First-principles data

Q: What does GGA-PBE give for CaMg3F8 (calcium magnesium fluoride) (Pm-3m)?
A: The relative permittivity ε_r (electronic contribution, averaged over directions) is 2.163, the directionally averaged long-wavelength refractive index is 1.471 and the birefringence n_∥ − n_⊥ relative to the optic axis is 0.000.